O interstitial in amorphous InGaZnO4, at a site where it rests at charge 0 as a peroxide ion, with O bonded to In at 2.12 Å, In at 2.16 Å, and O bonded to In at 2.11 Å
functional: HSE06 (relaxed in HSE06)
remark: a learned potential made the glass; not checked against measurements, and a related check on crystals missed; one site in one model
transition level ε(0/−) measured down from the CBM: 0.98 eV
transition level ε(−/2−) measured down from the CBM: 1.25 eV
transition level ε(0/2−) measured from the VBM: 1.51 eV
transition level ε(0/−) measured from the VBM: 1.64 eV
transition level ε(−/2−) measured from the VBM: 1.38 eV